r²SCAN+rVV10 gives the Hf2Te(100) (C2/m)/Cu2SnTe3(121) (Imm2) interface a work of separation of 1.33 J/m², a shortest distance across of 2.82 Å and a contact potential of -0.80 eV.
r²SCAN+rVV10 predicts that the TaIr3(110) (Pm-3m)/LaSn3(110) (Pm-3m) interface has a work of separation of 3.55 J/m², a shortest distance across of 2.61 Å and a contact potential of 0.42 eV.
r²SCAN+rVV10 gives C2/m Nb2Se(001) on F-43m InP(110) (remark: this method failed a lab check: work of separation) a work of separation of 0.74 J/m².
r²SCAN+rVV10 gives the HfB2(0001) (P6/mmm)/Al(111) (Fm-3m) interface a work of separation of 3.63 J/m², a shortest distance across of 2.72 Å and a contact potential of 0.73 eV.